{"formula": "tetragonal InNi2Co2U", "sg": "P-4m2", "xc": "r2SCAN meta-GGA", "volume per atom [A^3/atom]": 13.8}
{"formula": "Pb3GeSe4", "sg": "I4/mmm", "xc": "DFT (PBEsol)", "volume per atom [A^3/atom]": 26.8}
{"formula": "tetragonal AlScK2F4Cl4", "sg": "I4/mmm", "xc": "DFT-LDA", "remark": "doubtful: it includes the strain energy of another functional's geometry", "E_form [eV atom⁻¹]": -3.08}
{"formula": "monoclinic Ta2Mg2O7", "sg": "C2/m", "xc": "rev-vdW-DF2", "hole conductivity effective mass (directional harmonic mean) [m₀]": 1.587}
{"formula": "monoclinic Mg5CaSe6", "sg": "C2/m", "case": "(100) in-plane biaxial strain of +1.6%, no out-of-plane cell relaxation", "xc": "HSEsol", "computed bandgap energy [eV]": 2.84}
{"formula": "rhombohedral In4GaAsP4", "sg": "R3m", "xc": "PET-OMat-S (machine-learned potential)", "remark": "without LO-TO splitting", "highest optical phonon frequency at Γ [1/cm]": 339}
{"formula": "orthorhombic InCa3NSb2", "sg": "Immm", "xc": "HSE06 hybrid DFT", "computed bandgap energy [eV]": 0.00}
{"formula": "SeO2", "sg": "Pmc21", "xc": "B1WC", "computed smallest direct gap [eV]": 5.364}
{"formula": "rhombohedral ZnPd2CoSc4", "sg": "R-3m", "xc": "HISS+SOC", "remark": "doubtful: the cells may be in different spin or electronic states, so their differences needn't come from the stated change", "DOS near EF (about ±0.2 eV) [states/eV per atom]": 0.514}
{"formula": "tetragonal Mn3Si4", "sg": "I4/mmm", "case": "spin-polarized, FM", "xc": "DFT-LDA", "magnetic moment [μB/atom]": 0.00}
{"formula": "monoclinic Lu2Br5", "sg": "P21/m", "xc": "HSE06+D3(BJ)", "volume per atom [A^3/atom]": 26.9}
{"formula": "cubic magnesium iron hexahydride", "sg": "Fm-3m", "case": "shear strain of +4.5% between the [110] and [001] directions", "xc": "r2SCAN meta-GGA", "average nearest-neighbor distance ⟨dNN⟩ [angstrom]": 1.692, "d_min(Mg–first shell) [angstrom]": 2.202, "maximum first-shell bond length around magnesium [angstrom]": 2.290}